First-principles data

fourfold vacancy beside Y in polar HfO2 at Δμ(O) = −2 eV
functional: VASP (HSE06 single points, Freysoldt)
remark: Fermi level 2 eV below the conduction edge
defect formation energy: 3.28 eV